With LDA, we obtain for Va_C^× (site 2 of 4) in Ge2Si3C2 [No. 8] (42-atom cell, from the pure elements) (remark: doubtful: it includes the strain energy of another functional's geometry) a ΔEf of -0.45 eV. Calculations on MoV [No. 59] with r2SCAN+SOC (remark: doubtful: it includes the strain energy of another functional's geometry) yield an E_form of -0.10 eV per atom.